First-principles data

Task: estimate the r2SCAN result for orthorhombic RuAl<sub>2</sub>Si [Pmma].
Answer: E<sub>f</sub> -0.4 eV per atom

In experiments on NbO2 (deformed rutile, I41/a), the formation enthalpy is -188.9 kcal/mol, or -2.731 eV/atom (298.15 K, third-law analysis of data at 1177-1361 K, equilibrium with Cr).
Task: estimate the r2SCAN result for body-centered tetragonal niobium dioxide [I4<sub>1</sub>/a] (spin-unpolarized).
Answer: E<sub>f</sub> -2.8 eV per atom